DFT results

Pt(C$_{2}$H$_{3}$O$_{2}$)(H$_{2}$O)$_{3}$+ + C$_{2}$H$_{3}$O$_{2}$- = Pt(C$_{2}$H$_{3}$O$_{2}$)$_{2}$(H$_{2}$O)$_{2}$ + H$_{2}$O (aqueous) (ligand, in any protonation state: acetate) was studied in r²SCAN-D4/SMD//B3LYP-D4 with 12 explicit outer waters (remark: the same calculation in ωB97M-V/SMD missed its lab check; the method's mean absolute error on like measurements is 2.9 log units), where its decadic logarithm of the complexation constant at 25 °C equals 3.0.

Within HISS, interstitial C near the interface of nitrided SiO2 on 4H-SiC(11-20) (0.9 Å into the amorphous SiO2 from interface 2, bonded to 1 N at charge +2, bonded to 1 H + 1 O + 2 Si at charge -2) (remark: one site in one model; the defect moves or rebonds away from this site; the same calculation in HSE06 missed its lab check) is found to have an effective correlation energy U (negative for negative-U behavior), charge state 0 of 2.87 eV.

Within ωB97M-V//ωB97X-D3(BJ), the gas-phase ligand exchange Mo(CH3)3F3 + Al(CH3)3 → Mo(CH3)4F2 + Al(CH3)2F (remark: not checked against measurements) is found to have a reaction enthalpy ΔH$_{r}$ (298 K) of -77.8 kJ mol⁻¹, a Gibbs free energy of reaction at 100 °C and 1 bar of -75.7 kJ mol⁻¹, a Gibbs free energy of reaction at 200 °C and 1 bar of -75.2 kJ mol⁻¹, a Gibbs free energy of reaction at 300 °C and 1 bar of -74.8 kJ mol⁻¹ and a Gibbs free energy of reaction at 400 °C and 1 bar of -74.3 kJ mol⁻¹.

An O atom (neighbours Ga at 1.82 Å (which has 4 O), Ga at 1.85 Å (3 O), Zn at 1.90 Å (4 O); 3.31 Å from the defect) at an O vacancy holding one H (charge 0; as H on metal; the missing O was bonded to 3 Ga; nearest metals Ga at 1.9 Å, Ga at 2.0 Å, Ga at 2.4 Å, Zn at 2.9 Å and Zn at 3.4 Å) in amorphous Ga-Zn-O with Ga:Zn = 1:1 was studied in LAK on r²SCAN geometries (remark: not checked against measurements; a learned potential made the glass; it may ionize in a larger cell; this form is never the stable one in HSE06), where its ¹⁷O isotropic hyperfine coupling constant equals -102 MHz, its principal value of A(¹⁷O) with the smallest magnitude equals -95.0 MHz, its ¹⁷O HFC tensor principal value of intermediate magnitude equals -95.0 MHz and its principal ¹⁷O hyperfine coupling constant of largest magnitude equals -116 MHz.

Within DD-PBE0 on HSE06 geometries, the $\mathrm{N_{O}}$-$\mathrm{N_{O}}$ complex in bixbyite indium oxide (charge +2, spin 1, about C2 symmetry, nucleus: O with 4 In at 2.10 to 2.28 Å, 3.25 Å from the atom with the most spin, mean of 2 alike) is found to have a ¹⁷O isotropic hyperfine coupling constant of -4.55 MHz, a ¹⁷O anisotropic HFCC A$_{aniso}$ (A∥ = A$_{iso}$ + 2A_aniso) of -1.27 MHz, a ¹⁷O quadrupole coupling constant of -1.62 MHz and a ∫(ρ↑ − ρ↓) dV over the atom's Voronoi cell of 0.014 electrons.

The band of the rock of CH3 bonded to Si (mixed with the antisymmetric Si-C stretch of CH3 bonded to Si; motion of the slab's own bonds; the 3rd highest in wavenumber of 3 such; 2 modes per cell) at the reacting site before the step O-SiMe3* + SiH2Cl2 → O-SiH2Cl* + SiMe3Cl (earlier: SiMe3(NMe2) binds at O-H and loses NMe2 as HNMe2) on hydroxylated (101) face of α-cristobalite SiO$_{2}$ with 4.9 OH nm⁻² present as single silanols (1.6 nm² cell) was studied in GGA-PBEsol (remark: not checked against measurements; less sure, as it couples to atoms that were held; rough, from few k-points), where its in-plane infrared intensity I$_{x}$ + I$_{y}$ per cell equals 6.3 km/mol.

an interstitial F atom beneath the Mo$_{3}$Si(110) surface with Si termination (the most weakly bound atom of an adsorbed layer of 4.4 F atoms/nm² (3 per cell), with the others left on the surface, most stable site 2.15 to 4.3 Å deep) was studied in rev-vdW-DF2, where its maximal host-lattice displacement u$_{max}$ produced jointly by all F atoms in the cell equals 0.58 Å and its lattice distortion energy of the host per cell, induced by all F atoms together equals 2.29 eV.

A vanadium atom occupying a silicon lattice site adjacent to a silicon antisite on the carbon site in 4H-silicon carbide (4H polytype, charge +3, Cs symmetry, local vibrational mode: the 3rd highest of 4, mostly of atoms other than the defect's Si, in a phonon gap) was studied in PBEsol at r²SCAN's lattice (remark: its lab check passed, but had no case like this), where its harmonic frequency ω equals 682 cm⁻¹.

An O atom (bonded to 1 In, 1 Ga and 2 Zn; 3.25 Å from the defect) at an O vacancy holding one H (charge -1; as H on metal; the missing O was bonded to 1 In, 1 Ga and 1 Zn; nearest metals Zn at 1.7 Å, Ga at 1.9 Å, In at 2.6 Å, Ga at 3.0 Å and Ga at 3.4 Å) in In-Ga-Zn oxide (amorphous, 1:2:1 metal atomic ratio) was studied in HSE06 on r²SCAN geometries (remark: such values missed their lab check; a learned potential made the glass; it may ionize in a larger cell; metals trap two of the electrons, and in HSE06 such forms are almost never as stable as charge +1), where its C_Q (e²qQ/h) of ¹⁷O equals 3.23 MHz.

The $\mathrm{V_{O}}$-$\mathrm{Zr_{La}}$ complex in hexagonal lanthanum oxide (space group P$\bar{3}$m1, #164) (charge 0, spin 1/2, on the O site with 4 La at a mean 2.39 Å, about Cs symmetry, nucleus: La with 7 O at 2.37 to 2.88 Å, 3.62 Å from the atom with the most spin, mean of 2 alike) was studied in DD-PBE0 on HSE06 geometries (remark: hardly checked against measurements for such a metal; this charge is never the stable one; the orbital term is left out, and may be large; the isotropic part lacks core polarization), where its ¹³⁹La isotropic hyperfine coupling constant equals -14.1 MHz and its b(¹³⁹La) (A∥ = a$_{iso}$ + 2b) equals 2.46 MHz.

Within r²SCAN ΔSCF on r²SCAN+rVV10 geometries, a surface Hf atom (bonded to 6 O, and to F of the adsorbate; 1.6 Å below the adsorbate-free surface's top heavy atom) beside reacted NF3 (split into F2N (on N) and F (on Hf)) on aminated m-HfO$_{2}$(001) with 3.8 bridging NH$_{2}$/nm² and 3.8 bridging OH/nm² (coverage 0.95 per nm²) (remark: its lab check passed, but had no case like this; the surface is metastable, as it has a lower form; its calibration, in a metal, may not carry over; other products may be lower; less sure for a transition metal in a compound) is found to have a binding energy E$_{b}$ of the hafnium 4f7/2 level with respect to the vacuum level of the surface without adsorbates (calibrated to one measured line) of 21.02 eV.

Within rev-vdW-DF2, an ordered monolayer of the phosphonic acid C12H27O3P (R-PO(OH)2 → RPO3H* + ½ H2, R = dodecyl) on bare Ni(111) (4.81 molecules per nm², 1 per cell) (remark: not checked against measurements; uncertain by about 0.2 μB) is found to have a coating-induced spin moment change of the ferromagnetic slab of 0.2 μB per molecule.

Arsenic diffusing interstitially in rhombohedral lanthanum aluminate (path: the lowest for long-range travel, charge +3) was studied in GGA-PBEsol (remark: rough, as the host's stress is far from linear; an unconfirmed saddle; not checked against measurements), where its minimum eigenvalue of ΔP$_{ij}$ = P$_{ij}$(saddle) − ⟨P$_{ij}$(ground state)⟩, averaged over orientations, P being the elastic dipole tensor (positive for expansion) equals -8.3 eV, its middle principal value of the elastic dipole difference between the transition state and the orientational average of the ground state, positive for expansion equals -2.0 eV and its largest eigenvalue of ΔP$_{ij}$ = P$_{ij}$(saddle) − ⟨P$_{ij}$(ground state)⟩ averaged over orientations (positive for lattice expansion) equals 9.0 eV.

Within PBEsol on r²SCAN geometries, germanium diffusion by exchange with a vacancy in RhSi (rhodium silicide) (space group Pnma, #62) (on Si's site, paired with a vacancy of Si, axes b < a < c) (remark: not checked against measurements) is found to have a solute–vacancy binding energy (positive = attractive) of 0.10 eV.

A C atom (bonded to H and 2 C, and to 2 W of the surface) of intact adsorbed Mo(C6H6)2 on bare W(110) (coverage 0.88 per nm²) was studied in r²SCAN ΔSCF on r²SCAN+rVV10 geometries (remark: its lab check passed, but had no case like this; partly dissociated, with a bond stretched by over 18%), where its C 1s BE (vs. E$_{F}$, one-point calibration to experiment) equals 284.44 eV.

Within r2SCAN meta-GGA, an O vacancy with one H 2.6 Å away (charge 0; as H on metal; the missing O was bonded to 3 In and 1 Zn; the metals nearest to the vacant site are In at 1.8 Å, Zn at 1.9 Å, In at 2.2 Å, In at 2.7 Å and In at 3.4 Å) in amorphous In-Zn-O with In:Zn = 2:1 (remark: not checked against measurements; a learned potential made the glass; the structure isn't a minimum in HSE06; it may ionize in a larger cell; this form is never the stable one in HSE06) is found to have an In, Ga and H hyperfine-induced ESR width (SD of the full spectrum about its centre) of 179.9 mT, a standard deviation σ of the entire In, Ga and H hyperfine pattern in ESR after removing the nucleus with the largest contribution of 21.5 mT and an unpaired-spin participation ratio relative to the cell size (about 170 atoms) of 0.062.